First-principles data

We ran PBE0 on ZnPbCs2F6 in Fm-3m, No. 225 and found that its heat of formation is -2.62 eV atom⁻¹.